formula  space group  theory  remark  result
Pt2MoP7F24  R3m  r2SCAN+rVV10  the magnetic order is undecided  maximum on-site magnetic moment 1.14 μ_B; magnetic polarization J 0.07 T
ZnUO4 (zinc monouranate)  P21/c  DFT (r2SCAN)  -  incompressibility 123 GPa
Ga2Ge2AsTe  P-3m1  r2SCAN+rVV10  -  incompressibility 43 GPa
(101)-oriented MnGa14SnAs16 surface  I-42m  DFT (r2SCAN)  may be polar  surface formation energy 0.72 J/m2